Simulation summary

With HSE06 hybrid DFT, we obtain for the (S_N + Ca_Ga) complex in wurtzite gallium nitride (energetically preferred configuration in each charge state) (remark: not checked against measurements) a transition level above the valence band top at a hydrostatic volume change of -1.5% (+1/0) of 0.310 eV, a transition level above the valence band top at a hydrostatic volume change of +1.5% (+1/0) of 0.323 eV, a transition level above the valence band top at -2% biaxial strain in the (001) plane (+1/0) of 0.296 eV, a transition level above the valence band top at +2% biaxial strain in the (001) plane (+1/0) of 0.213 eV, a transition level above the valence band top at -1% strain under uniaxial stress along [100] in the most favourable orientation (+1/0) of 0.279 eV and a transition level above the valence band top at +1% strain under uniaxial stress along [100] in the most favourable orientation (+1/0) of 0.288 eV.
With HSE06 hybrid DFT, we obtain for the (C_i + C_Si) complex in 4H-silicon carbide (space group P63mc) (energetically preferred configuration in each charge state) (remark: the spin is unsure; not checked against measurements) a transition level above the valence band top at a hydrostatic volume change of -1.5% (+1/0) of 1.634 eV, a transition level above the valence band top at a hydrostatic volume change of +1.5% (+1/0) of 1.605 eV, a transition level above the valence band top at -2% biaxial strain in the (001) plane (+1/0) of 1.544 eV, a transition level above the valence band top at +2% biaxial strain in the (001) plane (+1/0) of 1.519 eV, a transition level above the valence band top at -1% strain under uniaxial stress along [100] in the most favourable orientation (+1/0) of 1.546 eV and a transition level above the valence band top at +1% strain under uniaxial stress along [100] in the most favourable orientation (+1/0) of 1.578 eV.
With HSE06 hybrid DFT, we obtain for the (Sb_Si + Pt_Si) complex in silicon-I (energetically preferred configuration in each charge state) (remark: the spin is unsure) a transition level above the valence band top at a hydrostatic volume change of -1.5% (0/-1) of 0.928 eV, a transition level above the valence band top at a hydrostatic volume change of +1.5% (0/-1) of 0.929 eV, a transition level above the valence band top at -2% biaxial strain in the (001) plane in the most favourable orientation (0/-1) of 0.863 eV, a transition level above the valence band top at +2% biaxial strain in the (001) plane in the most favourable orientation (0/-1) of 0.680 eV, a transition level above the valence band top at -1% strain under uniaxial stress along [110] in the most favourable orientation (0/-1) of 0.852 eV and a transition level above the valence band top at +1% strain under uniaxial stress along [110] in the most favourable orientation (0/-1) of 0.888 eV.
Calculations on the point defect Au_Sn in tetragonal rutile tin dioxide (energetically preferred configuration in each charge state) with HSE06 hybrid DFT (remark: the supercell may bias an open shell's anisotropy; a doubtful electronic state; not checked against measurements) yield a transition level above the valence band top at a hydrostatic volume change of -1.5% (+1/0) of 1.973 eV, a transition level above the valence band top at a hydrostatic volume change of +1.5% (+1/0) of 1.857 eV, a transition level above the valence band top at -2% biaxial strain in the (001) plane (+1/0) of 1.957 eV, a transition level above the valence band top at -1% strain under uniaxial stress along [100] (+1/0) of 1.920 eV and a transition level above the valence band top at +1% strain under uniaxial stress along [100] (+1/0) of 1.912 eV.
With HSE06 hybrid DFT, we obtain for the (Sn_Ge + S_Ge) complex in germanium-I (energetically preferred configuration in each charge state) a transition level above the valence band top at a hydrostatic volume change of -1.5% (+2/+1) of 0.277 eV, a transition level above the valence band top at a hydrostatic volume change of +1.5% (+2/+1) of 0.259 eV, a transition level above the valence band top at -2% biaxial strain in the (001) plane in the most favourable orientation (+2/+1) of 0.162 eV, a transition level above the valence band top at +2% biaxial strain in the (001) plane in the most favourable orientation (+2/+1) of 0.062 eV, a transition level above the valence band top at -1% strain under uniaxial stress along [110] in the most favourable orientation (+2/+1) of 0.191 eV and a transition level above the valence band top at +1% strain under uniaxial stress along [110] in the most favourable orientation (+2/+1) of 0.204 eV.
Calculations on the (Ti_Hf + Sr_Hf) complex in polar orthorhombic hafnium oxide (space group Pca21) (energetically preferred configuration in each charge state) with HSE06 hybrid DFT (remark: the pair may not be bound; the supercell may bias an open shell's anisotropy; not checked against measurements) yield a transition level above the valence band top at a hydrostatic volume change of -1.5% (-3/-4) of 5.795 eV, a transition level above the valence band top at a hydrostatic volume change of +1.5% (-3/-4) of 5.620 eV, a transition level above the valence band top at -2% biaxial strain in the (001) plane (-3/-4) of 5.809 eV, a transition level above the valence band top at +2% biaxial strain in the (001) plane (-3/-4) of 5.593 eV, a transition level above the valence band top at -1% strain under uniaxial stress along [100] (-3/-4) of 5.695 eV and a transition level above the valence band top at +1% strain under uniaxial stress along [100] (-3/-4) of 5.712 eV.
Calculations on the (Mg_Sc + F_O) complex in C-type scandium oxide (energetically preferred configuration in each charge state) with HSE06 hybrid DFT (remark: the pair may not be bound; not checked against measurements) yield a transition level above the valence band top at a hydrostatic volume change of -1.5% (0/-2) of 5.659 eV, a transition level above the valence band top at a hydrostatic volume change of +1.5% (0/-2) of 5.561 eV, a transition level above the valence band top at -2% biaxial strain in the (001) plane in the most favourable orientation (0/-2) of 5.621 eV, a transition level above the valence band top at +2% biaxial strain in the (001) plane in the most favourable orientation (0/-2) of 5.450 eV, a transition level above the valence band top at -1% strain under uniaxial stress along [110] in the most favourable orientation (0/-2) of 5.605 eV and a transition level above the valence band top at +1% strain under uniaxial stress along [110] in the most favourable orientation (0/-2) of 5.574 eV.
With HSE06 hybrid DFT, we obtain for F on O's site next to Hf on Al's site in α-Al2O3 (space group R-3c) (in its lowest form at each charge) (remark: the supercell may bias an open shell's anisotropy; its two charges lie on unlike sites or axes; not checked against measurements) a transition level above the valence band top at a hydrostatic volume change of -1.5% (0/-1) of 6.560 eV, a transition level above the valence band top at a hydrostatic volume change of +1.5% (0/-1) of 6.706 eV, a transition level above the valence band top at +2% biaxial strain in the (001) plane (0/-1) of 6.615 eV, a transition level above the valence band top at -1% strain under uniaxial stress along [100] in the most favourable orientation (0/-1) of 6.550 eV and a transition level above the valence band top at +1% strain under uniaxial stress along [100] in the most favourable orientation (0/-1) of 6.619 eV.
Calculations on the (N_O + N_O) complex in cubic yttrium oxide (space group Ia-3) (energetically preferred configuration in each charge state) with HSE06 hybrid DFT (remark: the supercell may bias an open shell's anisotropy; not checked against measurements) yield a transition level above the valence band top at a hydrostatic volume change of -1.5% (+3/+2) of 1.535 eV, a transition level above the valence band top at a hydrostatic volume change of +1.5% (+3/+2) of 1.696 eV, a transition level above the valence band top at -2% biaxial strain in the (001) plane in the most favourable orientation (+3/+2) of 1.440 eV, a transition level above the valence band top at +2% biaxial strain in the (001) plane in the most favourable orientation (+3/+2) of 1.662 eV, a transition level above the valence band top at -1% strain under uniaxial stress along [110] in the most favourable orientation (+3/+2) of 1.575 eV and a transition level above the valence band top at +1% strain under uniaxial stress along [110] in the most favourable orientation (+3/+2) of 1.631 eV.
With HSE06 hybrid DFT, we obtain for the (V_Zn + Ga_Zn) complex in wurtzite zinc oxide (space group P63mc) (energetically preferred configuration in each charge state) (remark: its two charges lie on unlike sites or axes; not checked against measurements) a transition level above the valence band top at a hydrostatic volume change of -1.5% (0/-1) of 0.807 eV, a transition level above the valence band top at a hydrostatic volume change of +1.5% (0/-1) of 0.840 eV, a transition level above the valence band top at -2% biaxial strain in the (001) plane (0/-1) of 0.837 eV, a transition level above the valence band top at +2% biaxial strain in the (001) plane (0/-1) of 0.807 eV, a transition level above the valence band top at -1% strain under uniaxial stress along [100] in the most favourable orientation (0/-1) of 0.812 eV and a transition level above the valence band top at +1% strain under uniaxial stress along [100] in the most favourable orientation (0/-1) of 0.809 eV.
Calculations on the point defect Ir_Ga in zinc-blende gallium phosphide (energetically preferred configuration in each charge state) with HSE06 hybrid DFT (remark: the spin is unsure; not checked against measurements) yield a transition level above the valence band top at a hydrostatic volume change of -1.5% (+1/0) of 0.632 eV, a transition level above the valence band top at a hydrostatic volume change of +1.5% (+1/0) of 0.671 eV, a transition level above the valence band top at -2% biaxial strain in the (001) plane in the most favourable orientation (+1/0) of 0.502 eV, a transition level above the valence band top at +2% biaxial strain in the (001) plane in the most favourable orientation (+1/0) of 0.464 eV, a transition level above the valence band top at -1% strain under uniaxial stress along [110] in the most favourable orientation (+1/0) of 0.570 eV and a transition level above the valence band top at +1% strain under uniaxial stress along [110] in the most favourable orientation (+1/0) of 0.570 eV.
Calculations on the (N_O + N_O) complex in cuprite (cuprous oxide) (energetically preferred configuration in each charge state) with HSE06 hybrid DFT (remark: the spin is unsure; the supercell may bias an open shell's anisotropy; not checked against measurements) yield a transition level above the valence band top at a hydrostatic volume change of -1.5% (0/-1) of 0.532 eV, a transition level above the valence band top at a hydrostatic volume change of +1.5% (0/-1) of 0.545 eV, a transition level above the valence band top at -2% biaxial strain in the (001) plane in the most favourable orientation (0/-1) of 0.518 eV, a transition level above the valence band top at +2% biaxial strain in the (001) plane in the most favourable orientation (0/-1) of 0.427 eV, a transition level above the valence band top at -1% strain under uniaxial stress along [110] in the most favourable orientation (0/-1) of 0.521 eV and a transition level above the valence band top at +1% strain under uniaxial stress along [110] in the most favourable orientation (0/-1) of 0.521 eV.
With HSE06 hybrid DFT, we obtain for the point defect Nb_Si in zinc-blende Si0.5Ge0.5 (ordered alloy, ground-state structure in each charge state) (remark: not checked against measurements) a transition level above the valence band top at a hydrostatic volume change of -1.5% (0/-1) of 0.451 eV, a transition level above the valence band top at a hydrostatic volume change of +1.5% (0/-1) of 0.440 eV, a transition level above the valence band top at -2% biaxial strain in the (001) plane in the most favourable orientation (0/-1) of 0.430 eV, a transition level above the valence band top at +2% biaxial strain in the (001) plane in the most favourable orientation (0/-1) of 0.304 eV, a transition level above the valence band top at -1% strain under uniaxial stress along [110] in the most favourable orientation (0/-1) of 0.396 eV and a transition level above the valence band top at +1% strain under uniaxial stress along [110] in the most favourable orientation (0/-1) of 0.411 eV.
With HSE06 hybrid DFT, we obtain for the (N_O + Ge_In) complex in bixbyite indium oxide (energetically preferred configuration in each charge state) (remark: the supercell may bias an open shell's anisotropy; its two charges lie on unlike sites or axes; not checked against measurements) a transition level above the valence band top at a hydrostatic volume change of -1.5% (+3/0) of 1.486 eV, a transition level above the valence band top at a hydrostatic volume change of +1.5% (+3/0) of 1.627 eV, a transition level above the valence band top at -2% biaxial strain in the (001) plane in the most favourable orientation (+3/0) of 1.505 eV, a transition level above the valence band top at +2% biaxial strain in the (001) plane in the most favourable orientation (+3/0) of 1.672 eV, a transition level above the valence band top at -1% strain under uniaxial stress along [110] in the most favourable orientation (+3/0) of 1.554 eV and a transition level above the valence band top at +1% strain under uniaxial stress along [110] in the most favourable orientation (+3/0) of 1.585 eV.
With HSE06 hybrid DFT, we obtain for the (Ga_As + B_Ga) complex in cubic gallium arsenide (energetically preferred configuration in each charge state) (remark: the spin is unsure) a transition level above the valence band top at a hydrostatic volume change of -1.5% (0/-1) of 0.531 eV, a transition level above the valence band top at a hydrostatic volume change of +1.5% (0/-1) of 0.596 eV, a transition level above the valence band top at +2% biaxial strain in the (001) plane in the most favourable orientation (0/-1) of 0.504 eV, a transition level above the valence band top at -1% strain under uniaxial stress along [110] in the most favourable orientation (0/-1) of 0.492 eV and a transition level above the valence band top at +1% strain under uniaxial stress along [110] in the most favourable orientation (0/-1) of 0.542 eV.
With HSE06 hybrid DFT, we obtain for Ta on Zr's site next to interstitial H in monoclinic ZrO2 (space group P21/c) (in its lowest form at each charge) (remark: the pair may not be bound; not checked against measurements) a transition level above the valence band top at a hydrostatic volume change of -1.5% (+2/0) of 3.751 eV, a transition level above the valence band top at a hydrostatic volume change of +1.5% (+2/0) of 3.756 eV, a transition level above the valence band top at -2% biaxial strain in the (001) plane (+2/0) of 3.881 eV, a transition level above the valence band top at +2% biaxial strain in the (001) plane (+2/0) of 3.684 eV, a transition level above the valence band top at -1% strain under uniaxial stress along [100] (+2/0) of 3.778 eV and a transition level above the valence band top at +1% strain under uniaxial stress along [100] (+2/0) of 3.710 eV.